Calculations on HfTaPt10 (C2/m) (-2% biaxial strain in the (001) plane) with r2SCAN (remark: doubtful) yield a total energy per atom referenced to zero strain of 12.24 meV/atom.
With SCAN, we obtain for Al3P2As (#119) ((001)-plane biaxial strain: +1.5%) a total energy per atom referenced to zero strain of 3.806 meV/atom and a direction-averaged in-plane stress σip (positive for tension) of 1.920 GPa.
With PET-OMat-S (machine-learned potential), we obtain for fct FePt (uniaxial strain ε = +1% along [100]) a total energy per atom referenced to zero strain of 1.030 meV/atom and a stress along the uniaxial loading direction (positive for tension) of 2.305 GPa.
Calculations on Sn7Se5Te2 (#166) ([11-20]–[0001] shear strain: +4.5%) with rev-vdW-DF2 yield a total energy per atom referenced to zero strain of 8.184 meV/atom and a shearing stress of 1.947 GPa.